DFT results

With r²SCAN, we obtain for rhombohedral Tl2CdO2 [R-3m] a ρ of 9.05 g/cm^3, an energy above the lowest-energy combination of other phases of 18 meV/atom and a cohesive energy E_c of 3.07 eV per atom.